Calculated properties

Task: estimate the r²SCAN result for Cs3OBr [Pm-3m].
Answer: energy of formation -1.4 eV per atom

Q: What does r²SCAN give for BaAg2O2 [P-3m1]?
A: The energy of formation is -1.1 eV per atom.

Task: estimate the r2SCAN+U result for triclinic Cu3Mo2O8(OH)2 [P-1].
Answer: energy of formation -1.4 eV per atom

Q: What does r²SCAN give for Ga2AlN3 [Cmc21]?
A: The energy of formation is -1.0 eV per atom.

Q: What does r²SCAN give for tetragonal Ba3Ti3O8 [P4/mmm]?
A: The energy of formation is -3.2 eV per atom.

Task: estimate the r²SCAN result for L12 Ni3Pt [Pm-3m].
Answer: energy of formation -0.1 eV per atom

Task: estimate the r²SCAN result for trigonal Li2SnN2 [P-3m1].
Answer: energy of formation -0.4 eV per atom

Task: estimate the r2SCAN+rVV10 result for C6H3O4N2Cl [P21/c].
Answer: energy of formation -0.1 eV per atom

Task: estimate the r²SCAN result for tetragonal CoNi4Be [P4/mmm].
Answer: energy of formation -0.1 eV per atom

Q: What does r²SCAN give for half-Heusler ZrPdGe [F-43m]?
A: The energy of formation is -0.9 eV per atom.

Q: What does r²SCAN give for orthorhombic La3Pd4Zn4 [Immm]?
A: The energy of formation is -0.7 eV per atom.

Q: What does r2SCAN+rVV10 give for BaCa2Sb2 [P-3m1]?
A: The energy of formation is -1.3 eV per atom.